Calculated properties

Compound & Symmetry & Case & Method & Result \\
\hline
potassium lanthanum tin oxide KLaSn2O6 & I-42m & biaxially strained by -0.75% in the (001) plane & MACE-MPA-0 (machine-learned potential) & mean atomic volume 14 Å^3/atom \\
cobalt nickel silicide CoNiSi4 & P4/mmm & [100] axis strained by -2.4%, remaining dimensions unchanged & PBEsol & average nearest-neighbor distance ⟨dNN⟩ 2.280 Å; smallest first-neighbour distance of cobalt 2.269 Å; longest center-to-vertex distance in the Co coordination polyhedron 2.287 Å \\
scandium gallium aluminum nitride ScGaAl2N4 & P4/mmm & - & SCAN & calculated Eg 1.2 eV \\
ZrCuInBi & P4/nmm & -2% biaxial strain in the (001) plane & PBE & mean atomic volume 21 Å^3/atom \\
Cd5HgS5Se & P3m1 & at 0.5 GPa & PBEsol0 & calculated Eg 1.9 eV \\
AgCrSiO4 & Pnma & - & r2SCAN & maximum local spin moment 2.890 μ_B \\
HfVCN & P3m1 & - & rev-vdW-DF2 & mean atomic volume 10 Å^3/atom \\
spinel MgIn2O4 & - & - & rVV10 & calculated smallest direct gap 1.659 eV \\